Computed values

[GAM] InGaSSe [C2/m], P substituting for S, 1 in 6 (remark: doubtful: it includes the strain energy of another functional's geometry): ΔE_sub = 1.87 eV